First-principles data

Compound	Space group	Case	Method	Calculated band gap [eV]
Ta10NbV	C2/m	-	HSE06 hybrid DFT	0.00
KPo<sub>2</sub>Sc	P6<sub>3</sub>/mmc	-	DFT-LDA	0.56
B3PAsSb	Cm	-	HSE06 hybrid DFT	1.30
Ti6Zn2AlIn3	I4mm	-	HSE06 hybrid DFT	0.00
cubic tantalum monocarbide	-	applied [001]–[110] shear of +1.5%	HSE06 hybrid DFT	0.00
Ba<sub>2</sub>Cl<sub>6</sub>RbTl	R3	-	DD-RSH-CAM+SOC	7.12
AlGa<sub>5</sub>N<sub>6</sub>	P3m1	-	HSE06 hybrid DFT	3.46
MgZn5CdS7	Cm	-	GW (G₀W₀@r2SCAN)	3.36
NbPt<sub>4</sub>W<sub>3</sub>	I4/mmm	-	HSE12	0.00
ordered AlAs<sub>0.5</sub>Sb<sub>0.5</sub>	Pmn2<sub>1</sub>	under 6 GPa	DSH	1.37
MoNiPtTa	Pmmm	-	r2SCAN meta-GGA	0.00
B2NP	Pmn21	-	GW (G₀W₀@HSE06)	1.38
AgInTe<sub>3</sub>Zr	P2<sub>1</sub>/m	-	HSE06 hybrid DFT	0.38
ordered Mg<sub>0.2</sub>Hg<sub>0.8</sub>Se<sub>0.8</sub>Te<sub>0.2</sub>	I-4m2	-	DFT-LDA	0.00
Al<sub>2</sub>RhS<sub>6</sub>Sc	R-3	-	DFT (PBEsol)	1.04
B2 rhodium aluminide	Pm-3m	ε<sub>biax</sub> = -3% in the (110) plane	HSE06 hybrid DFT	0.00